First-principles data

triclinic HfTiSiGe (#1), neutral Ge vacancy defect (VGe) (next to 3 Hf, 2 Si and 4 Ti), cell size N_atoms = 32 by DFT (PBE) -> D(E) averaged from about 0.4 eV below to about 0.4 eV above E_F 0.495 states/eV per atom
NbWS2Se2 (Cm) by r2SCAN+D3(BJ) (remark: doubtful) -> D(E) averaged from about 0.4 eV below to about 0.4 eV above E_F 0.417 states/eV per atom
cubic Rb4VS4 (#215) by r2SCAN meta-GGA (remark: doubtful) -> D(E) averaged from about 0.4 eV below to about 0.4 eV above E_F 0.307 states/eV per atom, spin polarization near the Fermi level 100 %
orthorhombic W3Ge2Si4 (#42), neutral Si vacancy defect (VSi) (next to 2 Ge, 3 Si and 5 W), cell size N_atoms = 27 by DFT (PBE) -> D(E) averaged from about 0.4 eV below to about 0.4 eV above E_F 0.349 states/eV per atom
FeB-type LaSi (Pnma), neutral Si vacancy, 32-atom cell by DFT-LDA -> D(E) averaged from about 0.4 eV below to about 0.4 eV above E_F 0.847 states/eV per atom
WN (P63/mmc), Bi substituting for W (site 1 of 2), 6.25% Bi by r2SCAN+rVV10 (remark: doubtful: differences from other cells or methods may come from unequal k-meshes, smearings or other settings) -> D(E) averaged from about 0.4 eV below to about 0.4 eV above E_F 0.337 states/eV per atom
Ta2WMo (C2/m), Bi substituting for W, 20% Bi by DFT (PBE) -> D(E) averaged from about 0.4 eV below to about 0.4 eV above E_F 0.703 states/eV per atom
orthorhombic TiNiSi2 (#47) by DFT-LDA -> D(E) averaged from about 0.4 eV below to about 0.4 eV above E_F 0.507 states/eV per atom